Calculated properties

At the PBEsol on HSE06 geometries level, a Ga dopant on a Sn site (Ga_Sn) in cassiterite (SnO2) (charge +1, spin 1, about C2v symmetry, nucleus: Sn with 6 O at 2.05 to 2.09 Å, 4.86 Å from the atom with the most spin, mean of 4 alike) (remark: not a gapped ground state in this method; the isotropic part lacks core polarization) shows a ¹¹⁹Sn isotropic hyperfine parameter of 13.9 MHz and a ¹¹⁹Sn dipolar hyperfine coupling T (A∥ = a_iso + 2T) of -0.10 MHz.
At the DD-PBE0 on HSE06 geometries level, a pair made of the O self-interstitial and a Sn dopant on a Si site (O_i–Sn_Si) in α-quartz SiO2 (charge +1, spin 1/2, about C1 symmetry, nucleus: Sn with 5 O at 1.88 to 2.24 Å, part of the defect, 2.2 Å from the atom with the most spin) (remark: the isotropic part lacks core polarization) shows a ¹¹⁹Sn isotropic hyperfine parameter of 47.3 MHz and a ¹¹⁹Sn dipolar hyperfine coupling T (A∥ = a_iso + 2T) of 3.00 MHz.
According to r²SCAN on HSE06 geometries, a pair made of a Si vacancy and a substitutional Sn impurity (V_Si–Sn_Si) in Si (charge +1, spin 1/2, about C2h symmetry, nucleus: Sn with 6 Si at 2.87 to 2.89 Å, part of the defect, 2.87 Å from the atom with the most spin) (remark: sensitive to the k-mesh; the isotropic part lacks core polarization) has a ¹¹⁹Sn isotropic hyperfine parameter of 387 MHz and a ¹¹⁹Sn dipolar hyperfine coupling T (A∥ = a_iso + 2T) of 20.0 MHz.
According to PBEsol on HSE06 geometries, a pair made of an O-site vacancy and a Sn dopant on a Hf site (V_O–Sn_Hf) in monoclinic HfO2 in P21/c (charge -1, spin 1/2, on the O site with 3 Hf at a mean 2.08 Å, about C1 symmetry, nucleus: Sn with 3 O at 2.12 to 2.44 Å, part of the defect and with the most spin) (remark: the isotropic part lacks core polarization) has a ¹¹⁹Sn isotropic hyperfine parameter of -8311 MHz and a ¹¹⁹Sn dipolar hyperfine coupling T (A∥ = a_iso + 2T) of -291 MHz.